First-principles data

r2SCAN gives Ag_{Zn} in Ga5Zn3 in No. 166 (1 in 12) a lattice parameter a of 6.238 Å, a lattice constant c of 11.95 Å, an average of the 6 shortest interatomic distances from the doping site of 2.740 Å and a lattice volume change on a per-atom basis of 0.755 %.

PBEsol gives the (110) facet of manganese mononitride in No. 87 (15.8 Å film) an E_vac − EF of 5.38 eV.

vdW-DF-cx predicts that Al_{i}⁰ in Al6IrLa in No. 123 (32-atom cell, from the pure elements) (remark: doubtful: it includes the strain energy of another functional's geometry) has a defect formation enthalpy ΔHf of 0.51 eV.

rVV10 predicts that N_{i}⁰ in Sb8Te3 in No. 12 (33-atom cell, Sb-rich) has a defect formation enthalpy ΔHf of 2.24 eV.

r2SCAN gives O_{N} (site 2 of 2) in InHf4N3 in No. 194 (1 in 18) an energy of substitution of -0.58 eV.

r2SCAN+D3(BJ)-ATM gives the (100) facet of Sn2Cu2La3 in No. 71 (10.9 Å film) an E_vac − EF of 3.46 eV.

r2SCAN+D3(BJ) predicts that V_{In}⁰ (site 1 of 6) in AlIn6P5Sb2 in No. 160 (42-atom cell) has a maximum site-projected spin moment of 0.084 μB.

MS-B86bl predicts that V_{Al}⁰ in Al2FeZr6 in No. 189 (27-atom cell, from the pure elements) has a defect formation enthalpy ΔHf of 2.64 eV.